Simulation summary

formula; symmetry; method; result
Cr2 O8 Pb1 Tl2; R-3m; r2SCAN; "energy above the convex hull 0.0 meV/atom; energy of cohesion 4.47 eV atom⁻¹; density 6.80 g cm⁻³; formation enthalpy with spin-orbit coupling -1.593 eV atom⁻¹"
Ni1 O4 Si1 Zn1; Cmcm; r2SCAN+U; "pressure coefficient of the band gap dE_g/dP 18.9 meV/GPa; theoretical hydrostatic deformation potential of the gap (dE_g/dlnV) -3.19 eV; theoretical direct-gap volume deformation potential a_V -2.48 eV; log-log slope of magnetic moment versus volume 0.00; bulk modulus of elasticity 169 GPa"